Computed values

HSE06 gives N5 Nb2 Ti1 V2 (P3m1) (remark: doubtful: it includes the strain energy of another functional's geometry) a ΔEf of -1.27 eV/atom.